Calculations on an In atom (bonded to 5 O; 3.96 Å from the defect) at interstitial H (charge -1; as H on metal; nearest metals Ga at 1.5 Å, Ga at 3.2 Å and In at 4.0 Å) in a-InGaZnO4 (low density, 4.75 g/cc) with HSE06 on r2SCAN geometries (remark: such values missed their lab check, which had only other elements; a learned potential made the glass; usually not the lowest form at this charge) yield a nuclear quadrupole interaction constant C_Q(¹¹⁵In) of -213 MHz.
With LAK on r2SCAN geometries, we obtain for an In atom (bonded to 6 O; 3.77 Å from the defect) at interstitial H (charge -1; as a hydroxyl; nearest metals In at 2.6 Å, In at 2.7 Å, In at 2.7 Å, In at 2.8 Å and In at 2.9 Å) in amorphous In-Ga-Zn-O (In:Ga:Zn = 10:1:1) (remark: such values missed their lab check, which had only other elements; a learned potential made the glass; it may ionize in a larger cell; metals trap two of the electrons, and in HSE06 such forms are almost never as stable as charge +1) a nuclear quadrupole interaction constant C_Q(¹¹⁵In) of 172 MHz.
Calculations on an In atom (bonded to 5 O at 2.09 to 2.22 Å) in a-In2O3 (defect-free, quenched sample 1) with LAK on r2SCAN geometries (remark: such values missed their lab check, which had only other elements; a learned potential made the glass) yield a nuclear quadrupole interaction constant C_Q(¹¹⁵In) of 193 MHz.